DFT results

r2SCAN+rVV10 predicts that BaBe8As2P4 in Immm has a compression modulus of 84 GPa.

r2SCAN+rVV10 gives the (11-23) surface of P2Te2S in R-3m (remark: perhaps lowered by a distortion) a surface energy γ of 0.25 J m-2.

r2SCAN+rVV10 predicts that Cu2TiTe4 in I-42m has a total magnetic moment per atom of 0.00 μB/atom.

Boltzmann equation in r2SCAN predicts that monoclinic ordered ZnTe0.5S0.5 in Cm, no. 8 has a proportion of the phonon thermal conductivity due to interband tunnelling at 300 K in r2SCAN of 1.00 %, a κ_ph anisotropy ratio (max/min, 300 K, r2SCAN-BTE) of 1.27, a 300 K lattice thermal conductivity (LTC) in the lowest-κ direction from r2SCAN Boltzmann transport calculations of 9.62 W/m·K, a mean phonon Γ/ω (r2SCAN, 300 K) of 1.7 % and a r2SCAN BTE lattice thermal conductivity at 300 K, averaged over x, y and z of 10.90 W/m·K.

isotropic Eliashberg theory in r2SCAN predicts that cubic ZnAl3 in Pm-3m, no. 221 (spin-orbit: if heavy) has a T_c from the isotropic Eliashberg equations using r2SCAN with any SOC correction applied of 1.2 K.

r2SCAN predicts that Ca4LaBiTa2O12 in P1 (temperature: 300) has a phonon thermal conductivity along the c axis at 300 K from r2SCAN Boltzmann transport calculations of 1.78 W/m·K.

r2SCAN, from the elastic constants predicts that orthorhombic Ra2SiO4 in Pnma, no. 62 has a longitudinal elastic wave velocity of the polycrystalline aggregate of 4.08 km s⁻¹, a v_t (polycrystal) of 2.21 km s⁻¹ and a Debye temperature θ_D calculated from elastic constants of 284 K.

r2SCAN gives monoclinic Sc2Tc2C3 in C2/m, no. 12 a volumetric mass density of 6.05 g cm⁻³, an E_hull (compound itself excluded from the hull) of -42 meV/atom, a cohesive energy of the solid of 6.73 eV/atom and a DOS at E_F of 0.39 per eV per atom.

r2SCAN+rVV10 gives rhombohedral ZnAlBiTe in R3m, no. 160 a modulus of rigidity (G) of 25 GPa and a Young's modulus (Y) of 65 GPa.

r2SCAN gives trigonal TiV3Mn6Fe8Si6 in P-3m1, no. 164 a ΔH_f of -0.36 eV/atom.

HSE06 gives monoclinic LiAgAl2Te4 in Pc, no. 7 a calculated band gap of 2.75 eV.

r2SCANh gives cubic Sb12SiO20 in I23, no. 197 (remark: without LO-TO splitting) a highest Γ-point phonon frequency of 850 cm-1.

r2SCAN gives tetragonal LiSrO in P4/nmm, no. 129 a polarization contrast in reflectance at 633 nm of 20 points and a red-green coordinate a* minus yellow-blue coordinate b* of 33.

r2SCAN with the gap of HSE06, with independent particles gives SrMg2Ga2N4 in P4/m (gap: HSE06, wavelength: 193, period: 100, width: 30, height: 150) a refractive index n of the film at 193 nm of 2.33 and a 193 nm k value of the film of 1.13.

r2SCAN predicts that Cu5Zn3Al3 in P3m1 has a degree of current spin polarization (negative when minority-spin dominated) of 0.00 %, a smallest unscreened plasma frequency for any polarisation direction of 5.07 eV, a max. eigenvalue of the ω_p tensor of 7.64 eV, a resistivity scaling figure of merit ρ_0 × λ of 11.9 10⁻¹⁶ Ω m², a resistivity × electron MFP, best axis of 9.9 10⁻¹⁶ Ω m² and a worst-axis ρλ product of 19.6 10⁻¹⁶ Ω m².

r2SCAN gives the tetragonal La2O(001) surface in P4/mmm, no. 123 a surface energy γ of 0.77 J m-2.

r2SCANh predicts that Cu3Au3Nb2Se8 in R3m has a calculated band gap of 1.81 eV.

r2SCAN gives rhombohedral MgNi3O7 in R-3, no. 148 (temperature: 300) a phonon thermal conductivity along the c axis at 300 K from r2SCAN Boltzmann transport calculations of 6.70 W/m·K.

r2SCAN gives ZnAl2Ge in P4/mmm a root mean square Fermi velocity of 15.60 10⁵ m/s, an ω_p (E ∥ a) of 11.68 eV, an ω_p (E ∥ b) of 11.68 eV and a plasma energy along the c direction of 11.44 eV.

r2SCAN gives TlYCdTe3 in Cmcm a ΔH_f of -0.99 eV/atom.

r2SCAN, static, by perturbation theory gives monoclinic LiDy2VO6 in Pm, no. 6 a powder-averaged static SHG coefficient of 5.68 pm/V and a max. static d_eff (all polarizations parallel) of 7.64 pm/V.

r2SCAN with independent particles and HSE06's gap, at long wavelengths gives trigonal Cu4Ge2HI4Br in P-3m1, no. 164 a Δn(ω→0) in the IPA of 0.149 and a static refractive index in the independent-particle approximation of 2.51.

r2SCAN+rVV10 gives Hg2TeI2 in P213 a total magnetic moment per atom of 0.00 μB/atom.

DD-r2SCANH with spin-orbit coupling gives tetragonal ZnIn2SnP4 in I-42m, no. 121 a calculated band gap of 1.52 eV.